Simulation summary

With ωB97M-V/C-PCM//B3LYP-D4, we obtain for the aqueous reaction HF + Si(OH)3(OSiF(OH)2) → SiF(OH)3 + SiF(OH)3 (undissociated molecules at 1 mol/L in pure water, no explicit solvent) (remark: checked against only a few measurements) a Gibbs free energy change for the reaction at 25 °C of -28.9 kJ mol⁻¹.